DFT results

monoclinic ZrO2 (P21/c), La on Zr's site next to a vacancy of O, charge +2, spin 1/2, on the O site with 3 Zr at a mean 2.09 Å, about C1 symmetry, nucleus: La with 7 O at 2.24 to 3.00 Å, part of the defect, 3.29 Å from the atom with the most spin
functional: r2SCAN on HSE06 geometries
remark: the isotropic part lacks core polarization
isotropic part of the ¹³⁹La hyperfine tensor: -7.53 MHz
anisotropic ¹³⁹La hyperfine coupling constant b (A∥ = a + 2b): 1.00 MHz

A-type La2O3, Sc_La, charge -1, spin 1/2, about Cs symmetry, nucleus: La with 7 O at 2.39 to 2.84 Å, 3.75 Å from the atom with the most spin, mean of 2 alike
functional: HSE06
remark: hardly checked against measurements for such a metal; the cell is far too small for this state; the orbital term is left out, and may be large; the isotropic part lacks core polarization
isotropic part of the ¹³⁹La hyperfine tensor: 0.37 MHz
anisotropic ¹³⁹La hyperfine coupling constant b (A∥ = a + 2b): 6.07 MHz

HfO2 (Pca21), La_Hf, charge +1, spin 1, about C1 symmetry, nucleus: La with 8 O at 2.28 to 3.03 Å, part of the defect, 4.7 Å from the atom with the most spin
functional: DD-PBE0 on HSE06 geometries
remark: a lower, rearranged state exists; the defect's images may have set the spin's place; the electron may be partly the host's own; the isotropic part lacks core polarization
isotropic part of the ¹³⁹La hyperfine tensor: 67.3 MHz
anisotropic ¹³⁹La hyperfine coupling constant b (A∥ = a + 2b): 22.3 MHz